First-principles data

Crystal	Space group	Functional	Result
LaAu3Al7	R-3c	r2SCAN	mean Bader charge (La) 1.48 e; mean Bader charge (Au) -3.41 e; mean Bader charge (Al) 1.25 e
N3ZnZr6	P2_1/m	r2SCAN	mean Bader charge (Zn) -1.50 e; mean Bader charge (Zr) 1.22 e; mean Bader charge (N) -1.94 e
Al4CaPd2Sr	Amm2	r2SCAN	mean Bader charge (Sr) 1.33 e; mean Bader charge (Ca) 1.39 e; mean Bader charge (Pd) -3.08 e; mean Bader charge (Al) 0.86 e
InK2Sb	Pbcm	r2SCAN+rVV10	mean Bader charge (K) 0.74 e; mean Bader charge (In) -0.15 e; mean Bader charge (Sb) -1.33 e
As4Hg2SiSn	I-4	r2SCAN+rVV10	mean Bader charge (Hg) 0.14 e; mean Bader charge (Sn) 0.83 e; mean Bader charge (Si) 1.29 e; mean Bader charge (As) -0.60 e
K3O4U	P2/c	r2SCAN+U	mean Bader charge (K) 0.82 e; mean Bader charge (U) 2.72 e; mean Bader charge (O) -1.30 e
AgNi2Sc8	C2/m	r2SCAN	mean Bader charge (Sc) 0.90 e; mean Bader charge (Ni) -2.60 e; mean Bader charge (Ag) -2.02 e
Rh4SiTi3	Pmma	r2SCAN	mean Bader charge (Ti) 1.45 e; mean Bader charge (Rh) -1.13 e; mean Bader charge (Si) 0.15 e